Simulation summary

beta-gallium(III) oxide (space group No. 12), iron at an interstitial site, q = +1, 3 unpaired spins
functional: HSE06
remark: rough, as an atom is too loosely held to be harmonic
stretching force constant between Fe and O (the nearest O): 17.6 eV/Å²
stretching force constant between Fe and O (the 2nd nearest O): 7.6 eV/Å²
stretching force constant between Fe and O (the 3rd nearest O): 6.9 eV/Å²
stretching force constant between Fe and Ga (the nearest Ga): 6.6 eV/Å²